crystal  symmetry  theory  enthalpy of formation [eV atom⁻¹]
Cu2 Te1 Y2  P-6m2  r2SCAN  -0.80